Simulation summary

bare cubic TaN(100), distorted, HfCl4 adsorbed on a full inhibitor layer of ethanol (bound by EtOH → C2H5O* + ½ H2; 7.8 per nm²), 1.54 nm² cell, gas at 10 Pa by transition-state theory on r²SCAN+rVV10 (remark: not checked against measurements; its electronic state is in doubt; the ideal slab's distortion is peculiar to this cell; with estimated vibrations) -> log10 θ_mol,eq (fractional, non-reactive) at 250 °C -9.9